Calculated properties

HgAl2S4 [I-4], electrons by r²SCAN + SOC -> Seebeck coefficient at 600 K (doping 1e+18 per cm³) -428 μV/K, Seebeck coefficient at 600 K (doping 1e+19 per cm³) -236 μV/K, Seebeck coefficient at 600 K (doping 1e+20 per cm³) -88 μV/K